Computed values

Cd2OS(110) (space group I-42d, tetragonal), top layer Cd, then OS, from the bulk band edges by r²SCAN => ionisation energy 6.01 eV
YWN3 (space group C2/c), Tm on Y's site, site 4e at 0 0.09 0.25 by r2SCAN with HSE06 band edges => number of unpaired non-4f electrons (q = +1) 1, number of unpaired non-4f electrons (q = 0) 0.00
La4GeSb2Se(100) (space group P2/m, monoclinic), top layer a half-occupied layer of SbSe, then 2 La by r2SCAN+rVV10 => Sb surface-atom displacement along the outward normal, referenced to the slab center -0.14 Å, Se surface-atom displacement along the outward normal, referenced to the slab center -0.28 Å
Sr2MnWO6(001) (space group P2_1/c, monoclinic), top layer O, then 2 Sr, from the bulk band edges by r2SCAN+U => ionisation energy 3.19 eV
NbP (niobium phosphide) (space group P-6m2, hexagonal), (0001) slab, top layer a half-occupied layer of P, then Nb by r²SCAN => P surface-atom displacement along the outward normal, referenced to the slab center -0.14 Å
CaxSr1−xO (x = 0.246) (space group Fm-3m, cubic), randomly substituted solid solution by r²SCAN => average nearest-neighbor distance d(Ca–O) 2.48 Å, average nearest-neighbor distance d(Sr–O) 2.56 Å
Li2B10H10 (space group P6422), (10-11) surface, ending in H (out of BH4) over half a plane of H, B, LiH, BH3 (out of BH4) and B by r²SCAN => H surface-atom displacement along the outward normal, referenced to the slab center 0.06 Å
GdRu2Al10(111) (space group Cmcm, orthorhombic), top layer 1.5 Al (out of 2 Al), then 2 Al and GdAl by r²SCAN => electron work function 4.10 eV
Bi2MgO4(31-2) (space group C2/m, monoclinic), top layer Bi, then O by r²SCAN => Bi surface-atom displacement along the outward normal, referenced to the slab center -0.12 Å
CuRhSiS4(101) (space group Imma, orthorhombic), top layer a half-occupied layer of Si, then Cu by r²SCAN => Si surface-atom displacement along the outward normal, referenced to the slab center 0.03 Å
Zn3BeSe4 (space group P-43m, cubic), Zn antisite on the Se site by r2SCAN with HSE06 band edges => no. of unpaired e⁻ (charge +2) 0.00, no. of unpaired e⁻ (charge +1) 1, no. of unpaired e⁻ (charge 0) 0.00, no. of unpaired e⁻ (charge -1) 1, no. of unpaired e⁻ (charge -2) 0.00
V5Mo2(001) (space group C2/m, monoclinic), top layer a half-occupied layer of V, then V, Mo, V, V and Mo by r²SCAN => V surface-atom displacement along the outward normal, referenced to the slab center -0.37 Å
CNAS (Ca3Al3NbSi2O14), Mg substitutional on Al by r2SCAN with HSE06 band edges => ε(0/−) − Ev 1.43 eV, Ec − ε(0/−) 4.17 eV
CdBeSe2 (space group Pna2_1, orthorhombic), Be vacancy by r2SCAN with HSE06 band edges (remark: further charges may be stable) => PL FWHM (300 K, electron capture, initial charge -1) 0.37 eV
CaO (calcium oxide), Mg substitutional on Ca by r2SCAN with HSE06 band edges => PL FWHM (300 K, electron capture, initial charge +1) 0.58 eV
VSiF6(11-20) (space group R-3, rhombohedral), top layer F, then F and F, from the bulk band edges by r2SCAN+U => ionisation energy 5.89 eV